Simulation summary

Formula	Symmetry	Case	Method	Result
monoclinic Ta₂W₂Al₁₁	C2/m, #12	wavelength: 633, thickness: 10	DFT-r2SCAN	C*_ab 1; flat-surface solar absorptance 50 %; T_vis (daylight, 10 nm thick film) 17 %; spectral bandwidth of optical hyperbolicity 0.00 eV; absolute reflectance anisotropy between polarizations at 633 nm 12 points
La5Mg	C2/m	-	DFT-r2SCAN	total magnetic moment per atom 0.00 μB/atom
cubic Na₃SbSe₄	-	-	G0W0 with spin-orbit coupling	theoretical band gap 2.48 eV
trigonal SrTiTa₂S₆	P3̄1m, #162	-	DFT-r2SCAN	total magnetic moment per atom 0.00 μB/atom